r2SCAN run on Bi substituting for Ge or Si at the interface between Si0.5Ge0.5 and the Ge(001) substrate, 1.55×10¹⁴ per cm² (remark: the alloy is an ordered stand-in) finished: energy relative to the main interface site (in place of Ge, in the second atomic layer of Si0.5Ge0.5) = 0.01 eV, energy relative to the main interface site (in place of Si, in the interior of Si0.5Ge0.5) = 0.03 eV, energy relative to the main interface site (in place of Ge, in the interior of Si0.5Ge0.5) = -0.03 eV
HSE06 run on NiSi0.5Ge0.5(010)/Si0.5Ge0.5(001) interface with Sb substituted for Ge or Si, 1.62×10¹⁴ per cm² (remark: an idealized interface; the same calculation in r2SCAN failed its lab check) finished: energy relative to the main interface site (in place of Ge, in the interior of Si0.5Ge0.5) = 0.94 eV, energy relative to the main interface site (in place of Ge, in the third atomic layer of Si0.5Ge0.5) = 0.28 eV, energy relative to the main interface site (in place of Si, in the second atomic layer of Si0.5Ge0.5) = 0.11 eV, energy relative to the main interface site (in place of Ge, in the first atomic layer of Si0.5Ge0.5) = 0.00 eV, energy relative to the main interface site (in place of Ge, in the interior of NiSi0.5Ge0.5) = 0.50 eV
r2SCAN run on Se substituting for Si at the NiSi2(110)/Si(110) interface, 1.59×10¹⁴ per cm² (remark: an idealized interface; this method failed its lab check) finished: energy relative to the main interface site (in place of Si, in the interior of NiSi2) = 1.22 eV
r2SCAN run on Na as an interstitial at the interface of Si0.5Ge0.5 on Si(110), 1.19×10¹⁴ per cm² (remark: the alloy is an ordered stand-in) finished: energy relative to the main interface site (as an interstitial, in the interior of Si) = 0.27 eV, energy relative to the main interface site (as an interstitial, in the interface) = 0.00 eV, energy relative to the main interface site (as an interstitial, in the interior of Si0.5Ge0.5) = 0.00 eV
HSE06 run on substitutional Pt on the Ti site at the C49-TiSi2(010)/Si0.5Ge0.5(001) interface, 1.62×10¹⁴ per cm² (remark: another sort of site lies lower; an idealized interface; the same calculation in r2SCAN failed its lab check) finished: energy relative to the main interface site (in place of Ge, in the first atomic layer of Si0.5Ge0.5) = -0.52 eV, energy relative to the main interface site (in place of Ti, in the second atomic layer of C49-TiSi2) = 0.00 eV, energy relative to the main interface site (in place of Ti, in the interior of C49-TiSi2) = 2.16 eV
HSE06 run on Zn-for-Al or Zn-for-Ga substitution at the heterointerface of AlN on (0001)-oriented GaN, 2.85×10¹⁴ per cm² finished: energy relative to the main interface site (in place of Ga, in the interior of GaN) = 0.04 eV, energy relative to the main interface site (in place of Ga, in the third atomic layer of GaN) = 0.01 eV, energy relative to the main interface site (in place of Ga, in the first atomic layer of GaN) = 0.00 eV, energy relative to the main interface site (in place of Al, in the interior of AlN) = 0.19 eV
r2SCAN run on Mg_Ga at the Pt(311)/GaN(10-10) interface, 2.02×10¹⁴ per cm² (remark: an idealized interface; this method failed its lab check on Si and Ge) finished: energy relative to the main interface site (in place of Ga, in the interior of GaN) = 1.33 eV, energy relative to the main interface site (in place of Ga, in the sixth atomic layer of GaN) = 1.16 eV, energy relative to the main interface site (in place of Ga, in the third atomic layer of GaN) = 0.76 eV, energy relative to the main interface site (in place of Ga, in the second atomic layer of GaN) = 0.37 eV, energy relative to the main interface site (in place of Ga, in the first atomic layer of GaN) = 0.00 eV
r2SCAN run on Mg in place of Al or Ga at the interface of Al0.25Ga0.75N on GaN(0001), 2.85×10¹⁴ per cm² finished: energy relative to the main interface site (in place of Ga, in the interior of GaN) = 0.00 eV, energy relative to the main interface site (in place of Ga, in the fifth atomic layer of GaN) = 0.00 eV, energy relative to the main interface site (in place of Ga, in the third atomic layer of GaN) = 0.00 eV, energy relative to the main interface site (in place of Ga, in the first atomic layer of GaN) = 0.00 eV, energy relative to the main interface site (in place of Ga, in the second atomic layer of Al0.25Ga0.75N) = 0.03 eV, energy relative to the main interface site (in place of Al, in the interior of Al0.25Ga0.75N) = 0.09 eV
r2SCAN run on Mg impurity on the Ga site at the Pt(110)/β-Ga2O3(100) interface, 1.89×10¹⁴ per cm² (remark: a lone dopant may differ; an idealized interface; this method failed its lab check on Si and Ge) finished: energy relative to the main interface site (in place of Ga, in the interior of β-Ga2O3) = 1.41 eV, energy relative to the main interface site (in place of Ga, in the sixth atomic layer of β-Ga2O3) = 0.89 eV, energy relative to the main interface site (in place of Ga, in the fourth atomic layer of β-Ga2O3) = 0.92 eV, energy relative to the main interface site (in place of Ga, in the second atomic layer of β-Ga2O3) = 0.44 eV, energy relative to the main interface site (in place of Ga, in the first atomic layer of β-Ga2O3) = 0.00 eV
r2SCAN run on substitutional In on Ge or Si sites at the Si/Si0.75Ge0.25(001) heterointerface, 1.66×10¹⁴ per cm² (remark: the alloy is an ordered stand-in) finished: energy relative to the main interface site (in place of Si, in the first atomic layer of Si0.75Ge0.25) = 0.05 eV, energy relative to the main interface site (in place of Si, in the interior of Si) = 0.16 eV
r2SCAN run on NiSi0.5Ge0.5(010)/Si0.5Ge0.5(001) interface with Sn substituted for Ge or Si, 1.62×10¹⁴ per cm² (remark: an idealized interface; this method failed its lab check) finished: energy relative to the main interface site (in place of Ge, in the interior of Si0.5Ge0.5) = 0.38 eV, energy relative to the main interface site (in place of Si, in the interior of Si0.5Ge0.5) = 0.37 eV, energy relative to the main interface site (in place of Si, in the seventh atomic layer of Si0.5Ge0.5) = 0.37 eV, energy relative to the main interface site (in place of Ge, in the third atomic layer of Si0.5Ge0.5) = 0.30 eV, energy relative to the main interface site (in place of Ge, in the second atomic layer of Si0.5Ge0.5) = 0.22 eV, energy relative to the main interface site (in place of Si, in the first atomic layer of Si0.5Ge0.5) = 0.17 eV
r2SCAN run on tin substituting for gallium at the Pd(001)/GaAs(001) interface, 1.56×10¹⁴ per cm² (remark: a lone dopant may differ; an idealized interface; this method failed its lab check on Si and Ge) finished: energy relative to the main interface site (in place of Ga, in the interior of GaAs) = 1.32 eV, energy relative to the main interface site (in place of Ga, in the seventh atomic layer of GaAs) = 1.01 eV, energy relative to the main interface site (in place of Ga, in the third atomic layer of GaAs) = 0.45 eV, energy relative to the main interface site (in place of Ga, in the first atomic layer of GaAs) = 0.00 eV